First-principles data

The recoil ejection of H from the surface of Si(110):H (one H per top Si atom) plus 6.4 nm⁻² of extra H (T = 0 K, cell area A = 1.25 nm², E_recoil = 4.058 eV, outward and ⊥ surface, outermost H bound to 1 surface Si, single trajectory) was studied in r2SCAN molecular dynamics, where its m(H) within the atomic spheres at t = 2.03 fs equals 0.00 μ_B, its m(H) within the atomic spheres at t = 4.65 fs equals 0.00 μ_B, its m(H) within the atomic spheres at t = 8.53 fs equals 0.32 μ_B and its m(H) within the atomic spheres at t = 13.98 fs equals 0.36 μ_B. Within r2SCAN molecular dynamics, the recoil ejection of H from the surface of pristine W(110) after an uptake of 1.2 H atoms nm⁻² (outermost H atom with 3 H-W bonds to the surface, 3.276 eV recoil along the outward surface normal, 0.85 nm² cell, 0 K, single trajectory) is found to have a m(H) within the atomic spheres at t = 2.21 fs of 0.00 μ_B, a m(H) within the atomic spheres at t = 4.79 fs of 0.00 μ_B, a m(H) within the atomic spheres at t = 8.27 fs of 0.00 μ_B, a m(H) within the atomic spheres at t = 12.52 fs of 0.32 μ_B and a m(H) within the atomic spheres at t = 19.65 fs of 0.36 μ_B.